{"compound": "an O vacancy in a stack of monoclinic HfO2(010) between TiN(001) electrodes", "system": "6.9 Å from the electrode's outer plane at interface 1, in the monoclinic HfO2, at a site bonded to 4 Hf, 9.4×10¹³ per cm²", "method": "hybrid DFT (HSE06)", "remark": "one site in one model; not checked against measurements", "formation energy at the metal gate Fermi level, chemical potential from O2 molecules [eV]": 6.29, "E(O in the electrode on an inner N site, that N displaced towards or into the interface) − E(O at this site) [eV]": 6.66, "oxygen scavenging energy of this site, with the O filling an existing N vacancy of the electrode (negative = favorable) [eV]": 2.28, "energy cost of taking O from this site to the nearer interface (negative = energy gain) [eV]": 0.43}
{"compound": "hydrogenated a-SiCN containing 21 atom % H (Si46N32C26H28 supercell)", "system": "one HCl molecule, at one cell's bottleneck, in a ring of 11 Si, 5 C and 6 N atoms, centred 1.77 Å from the nearest atom of the undisturbed glass, closest contact H to H 1.42 Å", "method": "r2SCAN on r2SCAN+rVV10 geometries", "remark": "not checked against measurements; the glass is a bond-switching model; for the intact gas, which may also react with the glass", "percolation barrier for permeation through the glass, measured from the free gas [eV]": 1.13}
{"compound": "gas-phase dissociative ionization e⁻ + Al(NEt2)2 → Al(NEt2)⁺ + NEt2 + 2 e⁻", "method": "ωB97M-V//ωB97X-D3(BJ)", "remark": "not checked against measurements", "0 K thermochemical threshold energy [eV]": 9.44}
{"compound": "alpha-quartz O2Si", "space_group": "P3221", "system": "pair made of an oxygen vacancy and a substitutional carbon impurity at the silicon site, charge +1, spin 1/2, about C1 symmetry, nucleus: O with 1 C at 1.27 Å and 1 Si at 1.70 Å, 3.95 Å from the atom with the most spin", "method": "hybrid DFT (HSE06)", "remark": "this charge is never the stable one", "isotropic hyperfine interaction with the oxygen-17 nucleus [MHz]": -3.92, "anisotropic part b of the ¹⁷O hyperfine interaction (A∥ = a_iso + 2b) [MHz]": -0.86, "¹⁷O NQCC [MHz]": -9.75, "η_EFG": 0.68, "net spin within the atom's Voronoi cell [electrons]": 0.015, "net p-electron spin within the atom's projector augmented-wave sphere [electrons]": 0.003}
{"compound": "reaction 3 MoBr4(g) + 7/2 SiH2I2(g) → Mo3Si(s) + 5/2 SiBr2(g) + 7 HBr(g) + 7 I(g)", "method": "RPBE//rev-vdW-DF2", "remark": "this method missed its lab check, putting depositions too far uphill", "ΔE_el for the reaction [eV]": 13.08, "reaction free energy at 200 °C with each gas at 1 bar [eV]": 7.60, "reaction free energy at 300 °C with each gas at 1 bar [eV]": 6.50, "reaction free energy at 400 °C with each gas at 1 bar [eV]": 5.42}
{"compound": "baddeleyite (O2Zr)", "system": "pair made of an oxygen vacancy and a substitutional chlorine impurity at the oxygen site, charge +3, on the O site with 3 Zr at 2.05 to 2.16 Å, atom: O with 4 Zr at 2.03 to 2.33 Å, 3.0 Å from the defect", "method": "HSE06 ΔSCF on r2SCAN geometries", "remark": "such values missed their lab check", "O 1s BE shift referenced to the same crystallographic site in the pristine host [eV]": 0.97, "O 1s binding energy minus its site-averaged value in the defect-free lattice [eV]": 1.22}
{"compound": "3C-CSi", "system": "substitutional boron impurity at the carbon site, 3C polytype, charge +1, spin 1, about C3v symmetry", "method": "hybrid DFT (HSE06)", "remark": "the ground state is unsure", "spin population summed over all B atoms [electrons]": 0.62, "spin population summed over all C atoms [electrons]": 1.00, "spin population summed over all Si atoms [electrons]": 0.38}
{"compound": "monoclinic HfO2", "space_group": "P21/c", "system": "interstitial H, charge -1, no free-carrier scattering, 1e20 defects/cm³, averaged over directions", "method": "PBEsol (partly with r2SCAN force constants) + T-matrix and Boltzmann transport", "remark": "the same calculation in r2SCAN missed its lab check on dopants that give free carriers; the defect's scattering is probably a little low; the host's anharmonic force constants fit less well than usual", "phonon thermal conductivity degradation (T = 300 K) [%]": 13, "defect contribution to the thermal resistivity at 300 K [m K/kW]": 11}
{"compound": "gas-phase reaction InF2(OH) → InF2 + OH", "method": "a collision-limit estimate on CCSD(T)//PBE0-D3(BJ)", "remark": "not checked against measurements", "log10(k∞,max/s⁻¹) at 200 °C": -19.8, "log10(k∞,max/s⁻¹) at 300 °C": -13.3, "log10(k∞,max/s⁻¹) at 400 °C": -8.8}
{"compound": "clean Cu(111) surface", "system": "tetrakis(ethylmethylamido)hafnium adsorbed on a full inhibitor layer of acetic acid (bound by AcOH → C2H3O2* + ½ H2; 6.7 per nm²), less one molecule per cell,, 1.48 nm² cell", "method": "rev-vdW-DF2//r2SCAN+rVV10", "remark": "not checked against measurements", "E_ads of the molecule (negative = bound) [eV]": -0.62}
{"compound": "amorphous oxide of In and Ga in the atomic ratio 1:1", "system": "O atom (bonded to 2 In and 1 Ga at 1.83 to 2.12 Å) (the lower in coupling of 2 such), defect-free, quenched sample 4", "method": "LAK on r2SCAN geometries", "remark": "such values missed their lab check; a learned potential made the glass", "¹⁷O quadrupole coupling constant (C_Q) [MHz]": 3.02}
{"compound": "bare rutile TiO2(110)", "system": "etch step Br2(g) → Br (on 1 O) + Br (on 1 Ti) (Br2 breaking its Br-Br bond), 1.15 nm² cell", "method": "r2SCAN+rVV10", "remark": "sensitive to the slab's thickness", "ZPE(TS) − ZPE(adsorbed state) [eV]": -0.02, "ZPE(TS) − ZPE(separated reactants) [eV]": 0.00, "zero-point energy correction to the pre-reaction adsorption energy [eV]": 0.02, "zero-point correction to ΔE_r, infinitely separated reactants to product [eV]": 0.01}
{"compound": "W(110) with 3.5 F/nm² on the terrace", "system": "etch step *WF2 + *F → WF3(g) (the W is an adatom, and takes F from the terrace), 1.13 nm² cell", "method": "transition-state theory on r2SCAN+rVV10", "remark": "not checked against measurements; a higher saddle may lie on the way; a lower path may exist; the products lie above the transition state", "log10[k(25 °C)/s⁻¹] for crossing the barrier": -5.8, "log10[k(250 °C)/s⁻¹] for crossing the barrier": 2.3, "log10[k(600 °C)/s⁻¹] for crossing the barrier": 6.6}
{"compound": "gaseous Si(GeH3)Cl3", "system": "name: trichloro(germyl)silane", "method": "binary-encounter-Bethe (BEB) theory on Hartree-Fock orbitals with an ωB97M-V threshold", "remark": "not checked against measurements", "σ_ion (total, electron impact, 12 eV) [Å²]": 0.236, "σ_ion (total, electron impact, 15 eV) [Å²]": 1.72, "σ_ion (total, electron impact, 20 eV) [Å²]": 5.74, "σ_ion (total, electron impact, 30 eV) [Å²]": 11.2, "σ_ion (total, electron impact, 50 eV) [Å²]": 15.2, "σ_ion (total, electron impact, 70 eV) [Å²]": 15.8}
{"compound": "m-Hf0.5Zr0.5O2 (-111) slab in vacuum (P21/c, 6 cation layers)", "system": "Hf and Zr in alternate planes, bare, doped with 1 Ti for Hf per 44 Å² cell, dopants in the outermost cation layer", "method": "r2SCAN+rVV10", "remark": "not checked against measurements; the k-mesh can miss a band edge", "ionisation energy I for the face near the dopant sites [eV]": 7.00, "ionisation energy of the far face [eV]": 6.84, "E_vac − E_CBM at the surface near the dopants [eV]": 3.52, "electron affinity of the far surface [eV]": 3.36, "computed E_g (counting any surface states) [eV]": 3.48}
{"compound": "reaction TaH(Cp)* → TaH* + (Cp)* on Si-terminated TaSi2(10-12)", "method": "r2SCAN+rVV10//rev-vdW-DF2", "remark": "this method puts whole depositions too far uphill; the surface itself rearranges", "ΔE of reaction with adsorbates at infinite separation [eV]": 2.49}
{"compound": "CF3CFCN⁻ + F dissociation channel of electron attachment to an isolated C2F5CN molecule", "system": "parent molecule: pentafluoropropionitrile", "method": "ωB97M-V//ωB97X-D3(BJ)", "remark": "not checked against measurements", "0 K thermochemical threshold energy [eV]": 1.87}
{"compound": "the aqueous cleavage of the Ge-H bond of Ge(SiH3)2F-H (a cluster model of SiGe) by F⁻", "system": "3 further explicit waters, etchant at 1 mol/L, associative path", "method": "ωB97M-V/C-PCM//B3LYP-D4", "remark": "this method missed its lab check", "relative Gibbs energy of the pre-reactive complex (25 °C, separated reactants as zero) [kJ/mol]": 26.3, "Gibbs activation energy ΔG‡ of TS1 measured from the separate reactants (2 H transfers with formation of the Ge-O bond, 25 °C) [kJ/mol]": 57.1, "ΔG(INT) vs. separated reactants (adduct, 25 °C) [kJ/mol]": 34.3, "Gibbs energy of the second transition state relative to the separated reactants (Ge-F forms, Ge-H breaks and 2 H transfers, 25 °C) [kJ/mol]": 147.2, "ΔG of the product complex vs. separated reactants (25 °C) [kJ/mol]": -6.9}
{"compound": "electron-induced ion-pair dissociation of gaseous Te(CF3)2 into CF3⁺ and Te(CF3)⁻", "method": "ωB97M-V//ωB97X-D3(BJ)", "remark": "not checked against measurements", "0 K thermochemical threshold energy [eV]": 8.50}
{"compound": "Ba2Ge4Pd5", "space_group": "Cmce", "system": "r2SCAN structure, axes c < a < b", "method": "LAK + Boltzmann transport with a constant mean free path", "remark": "the same calculation in r2SCAN missed its lab check; so anisotropic that a polycrystal's value can lie far from the mean", "295 K Hall concentration (unsigned, from the mean Hall coefficient) [×10²² cm⁻³]": 3.01, "Hall mobility per nm of mean free path at 295 K [cm²/(V s)]": 0.729}
{"compound": "the reaction Co(EtCp)* → Co(cyclo[C(CHCH3)CHCHCHCH])* + H* on Co(0001)", "method": "RPBE//rev-vdW-DF2", "remark": "the barrier may be too low, as DFT didn't follow the whole path", "activation barrier relative to the adsorbed reactant [eV]": 1.56}
{"compound": "dissociation of adsorbed PH into adsorbed H and adsorbed P on Si-terminated RhSi(011) with the MnP structure (b < a < c setting)", "method": "RPBE//rev-vdW-DF2", "remark": "not checked against measurements", "ΔE of reaction with adsorbates at infinite separation [eV]": -0.23}
{"compound": "tellurium-doped GaAs (F-43m) with a dopant concentration of 6.9×10²⁰ atoms/cm³ (3.12% of the arsenic replaced)", "system": "periodic array of neutral dopants, at the undoped r2SCAN lattice, no spin-orbit coupling", "method": "LAK on r2SCAN geometries", "remark": "the same calculation in HSE06 missed its lab check; the sampled k-points may miss some valleys", "upward shift of the absorption onset energy (pristine host, same electron density, uniform neutralising background) [eV]": 0.636, "optical effective mass of the undoped host with the same number of electrons added in a jellium background [m0]": 0.211, "unscreened plasma energy E_p of the undoped host with an equal conduction-electron density on a uniform positive background [eV]": 2.12}
{"compound": "clean TiN (100) facet", "system": "inhibitor layer of chlorotrimethylsilane (bound by SiMe3Cl → SiC3H9* + Cl*), 1.78 nm² cell", "method": "r2SCAN+rVV10", "remark": "this method missed its lab check on layers' densities and losses; its electronic state is in doubt", "reaction energy per molecule for raising the grafting density from 0 to 0.6 nm⁻² [eV]": -1.01, "reaction energy per molecule for raising the grafting density from 0.6 to 1.1 nm⁻² [eV]": -0.92, "reaction energy per molecule for raising the grafting density from 1.1 to 1.7 nm⁻² [eV]": -0.72, "reaction energy per molecule for raising the grafting density from 1.7 to 2.2 nm⁻² [eV]": -0.56, "reaction energy per molecule for raising the grafting density from 2.2 to 2.8 nm⁻² [eV]": 1.66}
{"compound": "wurtzite GaN with O on 6.25% of the anion sites and compensating vacancies on 2.08% of the cation sites", "system": "stress-free, Ga47N45O3 cell, single domain", "method": "hybrid DFT (HSE06)", "remark": "not checked against measurements", "e33 [C m⁻²]": 0.74, "e31 [C m⁻²]": -0.45, "e15 [C m⁻²]": -0.30, "e31,f [C m⁻²]": -0.63}
{"compound": "reaction AlCl2(SH)(g) + e⁻ → AlCl2⁺(g) + SH(g) + 2e⁻", "method": "CCSD(T)//ωB97X-D3(BJ)", "remark": "not checked against measurements", "0 K thermochemical threshold energy [eV]": 11.83}
{"compound": "the gas-phase dissociative ionization e⁻ + Mo(NH2)4 → Mo(NH2)3⁺ + NH2 + 2 e⁻", "method": "B2GP-PLYP-D3(BJ)//ωB97X-D3(BJ)", "remark": "not checked against measurements", "0 K thermochemical threshold energy [eV]": 9.66}
{"compound": "Pt(111) clean surface", "system": "reaction MoO2Cl2 → MoOCl2* + O* (dissociative adsorption), 1.07 nm² cell", "method": "r2SCAN+rVV10", "remark": "its electronic state is in doubt; other bonds change too", "QTAIM (Bader) charge of the reacting Pt atom at the transition state [e]": 0.09, "QTAIM (Bader) charge of the reacting Mo atom at the transition state [e]": 2.11, "QTAIM (Bader) charge of the reacting O atom at the transition state [e]": -0.84}
{"compound": "the gas-phase ion-pair formation e⁻ + tBuNH2 → NHtBu⁺ (rearranged) + H⁻ + e⁻", "system": "parent molecule: tert-butylamine", "method": "B2GP-PLYP-D3(BJ)//ωB97X-D3(BJ)", "remark": "not checked against measurements", "0 K thermochemical threshold energy [eV]": 8.59}
{"compound": "aqueous-phase [NbO(OH)4(H2O)]−", "system": "distorted octahedral, singlet", "method": "ωB97M-V/SMD//B3LYP-D4 with no outer waters", "intrinsic atomic orbital partial charge on niobium [e]": 1.81, "IAO group charge averaged over the hydroxide ligands [e]": -0.53, "IAO atomic charge of the oxido ligand [e]": -0.79, "q_IAO(H2O ligand) [e]": 0.08, "charge of the most positive hydrogen atom in the intrinsic atomic orbital basis [e]": 0.420}
{"compound": "the reaction Ir(EtCp)* → Ir(cyclo[C(CHCH3)CHCHCHCH])* + H* on Ir(111)", "method": "harmonic transition-state theory on rev-vdW-DF2", "remark": "this method missed its lab check on barriers", "log10 k_fwd (s⁻¹) at 200 °C": 5.8, "log10 k_fwd (s⁻¹) at 300 °C": 7.0, "log10 k_fwd (s⁻¹) at 400 °C": 7.9, "lg(k_rev/s⁻¹) at 300 °C, site-normalised, unit coverages": 8.2}
{"compound": "amorphous In-Ga-Zn oxide (In:Ga:Zn = 1:3:2)", "system": "O atom (bonded to 3 Ga at 1.85 to 1.93 Å), defect-free, quenched sample 2", "method": "r2SCAN with semicore states", "remark": "such values missed their lab check; a learned potential made the glass", "¹⁷O quadrupole coupling constant (C_Q) [MHz]": 6.21}